First-principles data

## Ba2Ir3Sn5 in Ibam, orthorhombic, 193Ir Mössbauer spectrum
DFT-r2SCAN results
average isomer shift relative to Ir metal: -0.44 mm/s

## B2GeIr5Y2 in P4/mbm, tetragonal, 193Ir Mössbauer spectrum
DFT-r2SCAN results
average isomer shift relative to Ir metal: -0.25 mm/s

## Ge4Ir3PtSr2 in P-4m2, tetragonal, 193Ir Mössbauer spectrum
DFT-r2SCAN results
average isomer shift relative to Ir metal: 0.34 mm/s

## La3IrPt2 in C2/m, 193Ir Mössbauer spectrum
DFT-r2SCAN results
average isomer shift relative to Ir metal: 2.30 mm/s

## CrIr5 in P-62m, hexagonal, 193Ir Mössbauer spectrum
DFT-r2SCAN results
average isomer shift relative to Ir metal: 0.30 mm/s

## Ti6CoIr5 in Cmmm, 193Ir Mössbauer spectrum
DFT-r2SCAN results
average isomer shift relative to Ir metal: 1.54 mm/s

## Ir2NiRh in I-4m2, tetragonal, 193Ir Mössbauer spectrum
DFT-r2SCAN results
average isomer shift relative to Ir metal: 0.52 mm/s

## Ga4Ir3Ru in Pmmm, orthorhombic, 193Ir Mössbauer spectrum
DFT-r2SCAN results
average isomer shift relative to Ir metal: -1.16 mm/s

## Ga2IrSc6 in Immm, orthorhombic, 193Ir Mössbauer spectrum
DFT-r2SCAN results
average isomer shift relative to Ir metal: 1.75 mm/s

## Ca2NiIr3Si4 in P-4m2, 193Ir Mössbauer spectrum
DFT-r2SCAN results
average isomer shift relative to Ir metal: 1.28 mm/s

## Ir3P4RhY2 in P-4m2, tetragonal, 193Ir Mössbauer spectrum
DFT-r2SCAN results
average isomer shift relative to Ir metal: 0.26 mm/s

## Ir8Mg3Sc in P3m1, trigonal, 193Ir Mössbauer spectrum
DFT-r2SCAN results
average isomer shift relative to Ir metal: 1.04 mm/s

## Ge6Ir7Tb4 in Im-3m, cubic, 193Ir Mössbauer spectrum
DFT-r2SCAN results
average isomer shift relative to Ir metal: -0.18 mm/s

## Ir3MgMo2 in P4/mmm, tetragonal, 193Ir Mössbauer spectrum
DFT-r2SCAN results
average isomer shift relative to Ir metal: 0.90 mm/s

## Co3Ir5 in C2/c, 193Ir Mössbauer spectrum
DFT-r2SCAN results
average isomer shift relative to Ir metal: 0.43 mm/s

## As4Ir3La2Mn in P-4m2, tetragonal, 193Ir Mössbauer spectrum
DFT-r2SCAN results
average isomer shift relative to Ir metal: -0.24 mm/s

## B3CoIr6 in P2_1/m, monoclinic, 193Ir Mössbauer spectrum
DFT-r2SCAN results
average isomer shift relative to Ir metal: -0.08 mm/s

## CuIr2Y3 in Pnma, orthorhombic, 193Ir Mössbauer spectrum
DFT-r2SCAN results
average isomer shift relative to Ir metal: 2.20 mm/s

## IrSe2 in Pnma, 193Ir Mössbauer spectrum
DFT-r2SCAN results
average isomer shift relative to Ir metal: -0.63 mm/s

## B4Ba2Ir3Rh2 in Fmmm, orthorhombic, 193Ir Mössbauer spectrum
DFT-r2SCAN results
average isomer shift relative to Ir metal: 0.67 mm/s

## Sr2RhIr3Sb4 in P-4m2, 193Ir Mössbauer spectrum
DFT-r2SCAN results
average isomer shift relative to Ir metal: -0.27 mm/s

## AuIr3Y4 in P4/mmm, tetragonal, 193Ir Mössbauer spectrum
DFT-r2SCAN results
average isomer shift relative to Ir metal: 1.52 mm/s

## Ir3Sn5Sr2 in Ibam, orthorhombic, 193Ir Mössbauer spectrum
DFT-r2SCAN results
average isomer shift relative to Ir metal: -0.50 mm/s

## Ir4MgSc3 in R-3m, rhombohedral, 193Ir Mössbauer spectrum
DFT-r2SCAN results
average isomer shift relative to Ir metal: 0.78 mm/s